Computed values

compound	symmetry	method	result
Hf2Zr6C7	Fm-3m, cubic	r²SCAN	shear modulus 158 GPa; Young's modulus 380 GPa
Sc3In2Te6	C2/m, monoclinic	r2SCAN+rVV10	energy of formation -1.1 eV/atom